DFT results

Heusler Co2FeGe in Fm-3m / DFT (r2SCAN) / highest phonon frequency ω_max 291 cm⁻¹ / phonon band centre 211 cm⁻¹ / Debye temperature θ_D from the average phonon frequency 404 K / width of the largest phonon bandgap 0 cm⁻¹ / phonon zero-point energy E_ZP 39.2 meV per atom / c_V(298 K) 0.370 J/(g K)
Ca4 P4 Si1 in P42/nmc / DFT (r2SCAN) / highest phonon frequency ω_max 474 cm⁻¹ / maximum longitudinal phonon frequency at the Gamma point 474 cm⁻¹ / phonon band centre 219 cm⁻¹ / Debye temperature θ_D from the average phonon frequency 420 K / width of the largest phonon bandgap 64 cm⁻¹ / phonon zero-point energy E_ZP 40.7 meV per atom
Ba1 Cr2 K2 O8 in R-3m / DFT (r2SCAN) / highest phonon frequency ω_max 986 cm⁻¹ / maximum longitudinal phonon frequency at the Gamma point 986 cm⁻¹ / phonon band centre 355 cm⁻¹ / Debye temperature θ_D from the average phonon frequency 681 K / width of the largest phonon bandgap 472 cm⁻¹ / phonon zero-point energy E_ZP 66.0 meV per atom
Ba2 In2 O5 in Ima2 / DFT (r2SCAN) / highest phonon frequency ω_max 643 cm⁻¹ / phonon band centre 255 cm⁻¹ / Debye temperature θ_D from the average phonon frequency 488 K / width of the largest phonon bandgap 17 cm⁻¹ / phonon zero-point energy E_ZP 47.4 meV per atom / c_V(298 K) 0.329 J/(g K)